P4/mbm Hf3Si2(100) on Pnma Ni2Ge(100) / r²SCAN+rVV10 / W_sep: 4.67 J/m^2 / minimum interfacial distance: 2.32 Å / contact potential difference V_CPD: -1.44 eV
RbLaO2(10-14) (R-3m) grown on GaP(110) (F-43m) / r²SCAN+rVV10 / W_sep: 0.661 J/m^2 / minimum interfacial distance: 1.85 Å / interface dipole Δ: -2.12 eV